Calculated properties

A Zn atom (bonded to 4 O; 3.41 Å from the defect) at interstitial H (charge -1; as a hydroxyl; nearest metals Zn at 2.2 Å, Zn at 2.5 Å, Zn at 2.6 Å, In at 2.8 Å and In at 2.9 Å) in amorphous In-Zn-O with In:Zn = 1:2 was studied in HSE06 on r2SCAN geometries (remark: such values missed their lab check; a learned potential made the glass; it may ionize in a larger cell; metals trap two of the electrons, and in HSE06 such forms are almost never as stable as charge +1), where its nuclear quadrupole coupling constant C_Q of ⁶⁷Zn equals 28.4 MHz.

the rupture of the Si–H bond in SiF3-H by hydrolysis in aqueous medium with H3PO4 as promoter (extra explicit waters: 3, etchant: 1 M, mechanism: associative) was studied in ωB97M-V/C-PCM//B3LYP-D4 (remark: this method missed its lab check), where its free energy of activation ΔG_act (25 °C, max. rise from reactants or any prior minimum) equals 70.9 kJ mol⁻¹ and its log10 of the Eyring rate constant per bond (s⁻¹) at 25 °C and 1 M etchant equals 0.4.

Within r2SCAN+rVV10, the band of the Si-O stretch of OH bonded to Hf and Si (one mode per cell) at the reacting site after the step O-HfCl3* + MeNH2 → O-HfCl2(NHMe)* + HCl (earlier: HfCl4 binds at O-H and loses Cl as HCl) on hydroxylated (101) face of α-cristobalite SiO2 with 4.9 OH nm⁻² present as single silanols (1.6 nm² surface cell) (remark: the product may have lower forms) is found to have a mean length of the bonds involved in the stretch of 1.672 Å and a Cartesian interatomic force constant along the bond of 19.2 eV/Å².

Within DFT (r2SCAN), one chlorine atom introduced into the amorphous TiSi structure (ensemble average over cells, no zero-point contribution) (remark: not checked against measurements; a site's energy may be too low, if the glass itself settled; a most stable site has a host atom moved to another place, and a lower one may have been missed; one hop may have a higher saddle; a saddle's energy may be too low, if the glass itself settled; an unconverged hop may be higher; for H in metallic glasses such barriers are mostly above the measured ones; a learned potential made the glass) is found to have an activation energy for diffusion of 2.80 eV.

Within r2SCAN+rVV10, the reaction N-H* + P(NMe2)3 → N-P(NMe2)2* + HNMe2 (first ligand exchange) on β-Si3N4(0001) slab with 6.0 NH2 and 6.0 NH surface sites per nm² (cell area 1.50 nm²) is found to have a Hirshfeld charge on the reacting P atom in the transition state of 0.31 e, a top of the slab's occupied states referenced to vacuum after the step once any gaseous product has left of -4.35 eV, a lowest unoccupied orbital energy of the slab on the vacuum scale after the step, once any gaseous product has left of -0.62 eV and a net change over the step in the simulation cell's out-of-plane dipole (positive outwards, initial surface to final surface, any gas-phase product removed) of -0.09 e Å.

an unsupported 6-cation-layer (100) slab cleaved from ferroelectric o-ZrO2 (Pca21) (polar axis c, 1×2 cell, bare, doped with 1 N for O and 1 F for O per 51 Å² cell, dopants in the middle layers) was studied in r2SCAN+rVV10 (remark: not checked against measurements; the doped film is only metastable; the k-mesh can miss a band edge), where its ionization potential (IP) at the face with the higher vacuum level equals 7.55 eV, its lower of the two faces' vacuum levels minus the valence band edge energy equals 7.41 eV, its electron affinity (E_vac − EC), higher-E_vac face equals 3.71 eV, its electron affinity Eea of the termination with the lower vacuum energy equals 3.57 eV and its calculated VBM–CBM gap (counting any surface states) equals 3.84 eV.

Within DFT (PBEsol), diffusion of the pair of substitutional Sn and a vacancy on Si sites in bulk fluorite NiSi2 (remark: not checked against measurements) is found to have a diffusion barrier of 1.35 eV.

gas-phase ligand exchange between MoH(O)2Cl and AlH3 to form MoH2(O)2 and AlH2Cl was studied in r2SCAN-D4 on a saddle from the learned potential OrbMol-v2 (remark: not checked against measurements; DFT didn't confirm this saddle), where its Eel(TS) − Eel(separated reactants) for singlet step 2 of 2 equals -123.0 kJ mol⁻¹.

Within LAK on r2SCAN geometries, an O atom (bonded to 3 Ga; 3.54 Å from the defect) at interstitial H (charge +1; as a hydroxyl; nearest metals Ga at 2.5 Å, Ga at 2.6 Å, Ga at 3.1 Å, Ga at 3.4 Å and Ga at 3.5 Å) in amorphous Ga-Zn-O with Ga:Zn = 5:1 (remark: such values missed their lab check; a learned potential made the glass) is found to have a ¹⁷O quadrupole coupling C_Q (eQV_zz/h) of 5.36 MHz.

Hf0.5Zr0.5O2:Pr (Pca2₁, 18.8% cation-site substitution, 4.69% of O sites vacant for charge balance) (stress-free, one Hf13Zr13Pr6O61 SQS, monodomain, 1 = long axis, 3 = polarization direction with fluorite as the nonpolar reference) was studied in r2SCAN+rVV10 (remark: not checked against measurements; the polar phase is strongly distorted), where its d33 equals -0.2 pm/V, its d31 equals 2.5 pm/V, its d32 equals -1.7 pm/V, its d15 equals 4.9 pm/V, its d24 equals 10.7 pm/V and its effective thin-film piezoelectric constant d33,f, clamped in plane, along c equals -0.05 pm/V.

Within r2SCAN ΔSCF on r2SCAN+rVV10 geometries, a B atom (bonded to 3 Cl, and to 2 Cu of the surface) of intact adsorbed BCl3 on bare Cu(100) (coverage 0.99 per nm²) (remark: not checked against measurements) is found to have an EB(B 1s) + Φ(adsorbate-free surface) − EB(B 1s of B bonded to 3 Cl in gas-phase BCl3) of -4.14 eV, an initial-state B 1s binding energy shift (vs. B bound to 3 Cl in gaseous BCl3, work function of the adsorbate-free surface added) of -0.63 eV and a final-state (FS) term of the B 1s CLS (ref. B bound to 3 Cl in BCl3 gas, adsorbate-free surface WF added) of -3.51 eV.

Within PBEsol on rescaled r2SCAN geometries, interstitial Ar in ScAl (Pm-3m) (under 1 bar of Ar, if no compound forms) (remark: not checked against measurements) is found to have a log10 of the equilibrium concentration of dissolved Ar in atoms per host atom at 100 °C of -101.7, a log10 of the equilibrium concentration of dissolved Ar in atoms per host atom at 400 °C of -59.4 and a log10 of the equilibrium concentration of dissolved Ar in atoms per host atom at 800 °C of -39.7.

An O atom (bonded to 4 In; 2.69 Å from the defect) at an O vacancy (charge +2; the missing O was bonded to 4 In; nearest metals In at 2.4 Å, In at 2.4 Å, In at 2.5 Å, In at 2.6 Å and Zn at 3.7 Å) in amorphous In-Zn-O with In:Zn = 5:1 was studied in HSE06 on r2SCAN geometries (remark: such values missed their lab check; a learned potential made the glass), where its ¹⁷O quadrupole coupling C_Q (eQV_zz/h) equals -2.59 MHz.

A Ga atom (bonded to 4 O; 3.95 Å from the defect) at an O vacancy with one H 2.7 Å away (charge -1; as H on metal; the missing O was bonded to 1 In and 2 Zn; the metals nearest to the vacant site are Zn at 1.2 Å, Zn at 1.8 Å, In at 2.3 Å, Ga at 2.9 Å and Ga at 2.9 Å) in a-InGaZnO4 was studied in HSE06 on r2SCAN geometries (remark: such values missed their lab check; a learned potential made the glass; metals trap two of the electrons, and in HSE06 such forms are almost never as stable as charge +1), where its quadrupole interaction constant C_Q of the ⁷¹Ga nucleus equals 14.8 MHz.

B on N's site next to N on B's site in h-BN (P63/mmc) (at the measured lattice, charge +1, spin 1/2, about Cs symmetry, nucleus: N with 3 B at 1.44 to 1.50 Å, 2.65 Å from the atom with the most spin) was studied in hybrid DFT (HSE06), where its ¹⁴N A-tensor eigenvalue of smallest magnitude equals -0.20 MHz, its intermediate-magnitude principal value of the ¹⁴N hyperfine tensor equals -0.52 MHz, its A(¹⁴N) principal value (largest in magnitude) equals 7.28 MHz and its part of the ¹⁴N hyperfine constant a_iso due to core-electron spin polarization equals -2.65 MHz.

one He atom on free-standing monolayer 1H-MoS2 with a hole of one ring (three Mo and three S columns) (noncovalently adsorbed) was studied in HSE06-D3(BJ) on r2SCAN+rVV10 geometries, where its magnitude of the largest atomic moment opposing the main one, in its PAW sphere equals 0.41 μ_B, its largest magnitude among the atomic moments, PAW sphere equals 0.64 μ_B and its calculated HOMO–LUMO gap at the Γ point in a periodic sheet of 72 atoms equals 0.87 eV.